Computed values

the gas-phase ion-pair formation e⁻ + Ir(SiH3)(CO)3 → Ir(SiH3)(CO)2⁻ + CO⁺ + e⁻ was studied in ωB97M-V//ωB97X-D3(BJ) (remark: not checked against measurements), where its thermodynamic threshold energy at 0 K equals 14.12 eV. Within ωB97M-V//ωB97X-D3(BJ), the gas-phase dissociative ionization e⁻ + iPrCp → C8H10 (SMILES CC(C)C1=CC=C[C]1) + H⁺ + 2 e⁻ (parent molecule: isopropylcyclopentadienyl radical) (remark: not checked against measurements) is found to have a thermodynamic threshold energy at 0 K of 18.34 eV. the gas-phase dissociative electron attachment e⁻ + GeMeCl3 → GeCl3⁻ + CH3 was studied in ωB97M-V//ωB97X-D3(BJ) (remark: not checked against measurements), where its thermodynamic threshold energy at 0 K equals -0.53 eV. the gas-phase DEA reaction TeF₆ + e⁻ → TeF₅ + F⁻ was studied in ωB97M-V//ωB97X-D3(BJ) (remark: not checked against measurements), where its thermodynamic threshold energy at 0 K equals 0.83 eV. Within CCSD(T)//ωB97X-D3(BJ), the gas-phase dissociative ionization e⁻ + AsOBr3 → AsOBr2 + Br⁺ + 2 e⁻ (remark: not checked against measurements) is found to have a thermodynamic threshold energy at 0 K of 13.93 eV. the SnCl₃⁻ + OH channel of dissociative attachment to SnCl₃(OH) in the gas phase was studied in B2GP-PLYP-D3(BJ)//ωB97X-D3(BJ) (remark: not checked against measurements), where its thermodynamic threshold energy at 0 K equals -0.56 eV. the gas-phase DEA reaction SiFClI + e⁻ → SiFCl + I⁻ was studied in r²SCAN-D4//ωB97X-D3(BJ) (remark: not checked against measurements), where its thermodynamic threshold energy at 0 K equals -1.38 eV. dissociative electron ionisation of an isolated NbOF molecule giving neutral NbO, F⁺ and 2 outgoing electrons was studied in ωB97M-V//ωB97X-D3(BJ) (remark: not checked against measurements), where its thermodynamic threshold energy at 0 K equals 23.29 eV. Within r²SCAN-D4//ωB97X-D3(BJ), the gas-phase DEA reaction GeH₃Br + e⁻ → GeH₂Br + H⁻ (remark: not checked against measurements) is found to have a thermodynamic threshold energy at 0 K of 2.67 eV. the gas-phase dissociative electron attachment e⁻ + HOF → OF + H⁻ was studied in CCSD(T)//ωB97X-D3(BJ) (remark: not checked against measurements), where its thermodynamic threshold energy at 0 K equals 3.50 eV. Within PBE0-D3(BJ)//ωB97X-D3(BJ), the gas-phase dissociative ionization e⁻ + BMe2(NH3) → BMe(NH3) + CH3⁺ + 2 e⁻ (remark: not checked against measurements) is found to have a thermodynamic threshold energy at 0 K of 13.85 eV. the gas-phase dissociative ionization e⁻ + GaMeI2 → GaI2 + CH3⁺ + 2 e⁻ was studied in B2GP-PLYP-D3(BJ)//ωB97X-D3(BJ) (remark: not checked against measurements), where its thermodynamic threshold energy at 0 K equals 12.69 eV. Within B2GP-PLYP-D3(BJ)//ωB97X-D3(BJ), the gas-phase DEA reaction RuI(CO)₂ + e⁻ → Ru(CO)₂ + I⁻ (remark: not checked against measurements) is found to have a thermodynamic threshold energy at 0 K of -0.24 eV. the gas-phase dissociative ionization e⁻ + MnMe(CO)2 → MnMe(CO) + CO⁺ + 2 e⁻ was studied in ωB97M-V//ωB97X-D3(BJ) (remark: not checked against measurements; a structure keeps a stray imaginary mode), where its thermodynamic threshold energy at 0 K equals 14.76 eV. Within ωB97M-V//ωB97X-D3(BJ), the gas-phase dissociative ionization e⁻ + MoCp(allyl)(CO)2 → MoCp(allyl)(CO)⁺ + CO + 2 e⁻ (remark: not checked against measurements; far from the other functionals) is found to have a thermodynamic threshold energy at 0 K of 8.11 eV. Within PBE0-D3(BJ)//ωB97X-D3(BJ), WBr₂⁺ formation from gas-phase WOBr₂ (e⁻ + WOBr₂ → WBr₂⁺ + O + 2e⁻) (remark: not checked against measurements; a ground state's spin is unsure) is found to have a thermodynamic threshold energy at 0 K of 15.34 eV. the reaction Pt(OAc)(g) + e⁻ → Pt(g) + OAc⁺(g, rearranged) + 2e⁻ was studied in PBE0-D3(BJ)//ωB97X-D3(BJ) (remark: not checked against measurements; a ground state's spin is unsure), where its thermodynamic threshold energy at 0 K equals 10.71 eV. Within ωB97M-V//ωB97X-D3(BJ), the gas-phase dissociative ionization e⁻ + furan → C4H3O (SMILES [c]1ccoc1) + H⁺ + 2 e⁻ is found to have a thermodynamic threshold energy at 0 K of 18.62 eV. Within r²SCAN-D4//ωB97X-D3(BJ), the gas-phase dissociative ionization e⁻ + Ru(EtCp)Me → Ru(EtCp)⁺ + CH3 + 2 e⁻ (remark: not checked against measurements) is found to have a thermodynamic threshold energy at 0 K of 8.46 eV. Within CCSD(T)//ωB97X-D3(BJ), CCl₂⁺ formation from gas-phase CFCl₂ (e⁻ + CFCl₂ → CCl₂⁺ + F + 2e⁻) (remark: not checked against measurements) is found to have a thermodynamic threshold energy at 0 K of 13.31 eV. Within PBE0-D3(BJ)//ωB97X-D3(BJ), the gas-phase dissociative electron attachment e⁻ + MoO2Cl2(NMe3) → MoO2Cl(NMe3)⁻ + Cl (remark: not checked against measurements; a ground state's spin is unsure) is found to have a thermodynamic threshold energy at 0 K of 2.39 eV. dissociative electron ionisation of an isolated AlClBr₂ molecule giving neutral AlClBr, Br⁺ and 2 outgoing electrons was studied in CCSD(T)//ωB97X-D3(BJ) (remark: not checked against measurements), where its thermodynamic threshold energy at 0 K equals 15.90 eV. the gas-phase ion-pair formation e⁻ + SiMe3(SH) → SiMe3⁺ + SH⁻ + e⁻ was studied in ωB97M-V//ωB97X-D3(BJ) (remark: not checked against measurements), where its thermodynamic threshold energy at 0 K equals 7.90 eV. the gas-phase ion-pair formation e⁻ + ZrEtCl2 → ZrEtCl⁺ + Cl⁻ + e⁻ was studied in PBE0-D3(BJ)//ωB97X-D3(BJ) (remark: not checked against measurements), where its thermodynamic threshold energy at 0 K equals 8.14 eV. the gas-phase ion-pair dissociation e⁻ + SO₂Cl → SO₂⁺ + Cl⁻ + e⁻ was studied in B2GP-PLYP-D3(BJ)//ωB97X-D3(BJ) (remark: not checked against measurements), where its thermodynamic threshold energy at 0 K equals 9.11 eV. the gas-phase ion-pair formation e⁻ + B(vinyl)Cl2 → B(vinyl)Cl⁺ + Cl⁻ + e⁻ was studied in ωB97M-V//ωB97X-D3(BJ) (remark: not checked against measurements), where its thermodynamic threshold energy at 0 K equals 8.23 eV. the gas-phase dissociative ionization e⁻ + HiPr-amd → CH3CHNC(CH3)NHCH(CH3)2⁺ + CH3 + 2 e⁻ (parent molecule: N,N'-diisopropylacetamidine) was studied in r²SCAN-D4//ωB97X-D3(BJ), where its thermodynamic threshold energy at 0 K equals 8.09 eV. electron-impact ion-pair formation from gas-phase CF₃CH₂OCF₂CHF₂ yielding CHF₂CF₂O⁻ and rearranged CF₃CH₂⁺ (parent molecule: 1,1,2,2-tetrafluoroethyl 2,2,2-trifluoroethyl ether) was studied in r²SCAN-D4//ωB97X-D3(BJ) (remark: not checked against measurements), where its thermodynamic threshold energy at 0 K equals 8.41 eV. the gas-phase ion-pair formation e⁻ + SnEt2Cl → SnEt2⁺ + Cl⁻ + e⁻ was studied in B2GP-PLYP-D3(BJ)//ωB97X-D3(BJ) (remark: not checked against measurements), where its thermodynamic threshold energy at 0 K equals 6.87 eV. Within PBE0-D3(BJ)//ωB97X-D3(BJ), the gas-phase dissociative ionization e⁻ + CoCl2(tmeda) → CoCl2⁺ + tmeda + 2 e⁻ (tmeda: tetramethylethylenediamine) (remark: not checked against measurements) is found to have a thermodynamic threshold energy at 0 K of 12.64 eV. dissociative electron ionisation of an isolated PdF₂ molecule giving neutral PdF, F⁺ and 2 outgoing electrons was studied in ωB97M-V//ωB97X-D3(BJ) (remark: not checked against measurements; a ground state's spin is unsure), where its thermodynamic threshold energy at 0 K equals 20.37 eV. Within r²SCAN-D4//ωB97X-D3(BJ), the gas-phase ion-pair formation e⁻ + ZnMe(NHMe) → ZnMe⁻ + NHMe⁺ (rearranged) + e⁻ (remark: not checked against measurements) is found to have a thermodynamic threshold energy at 0 K of 8.50 eV.